We ran OFR2 on CsSbN₂ (Fd3̄m) and found that its V/N is 22 Å3/atom.

When the cadmium vanadium oxide CdV₂O₆ (Amm2) is calculated with PBEsol (remark: doubtful), the hole effective mass mh* harmonically averaged over directions is 1.925 m0.

We ran r2SCAN on the barium lutetium tungsten oxide Ba₂LuWO₆ (P4/mmm) and found that its enthalpy of formation is -3.1 eV per atom.

When Pb₅BeS₄Te₂ (P3m1) is calculated with HSE06, the calculated band gap is 1.2 eV.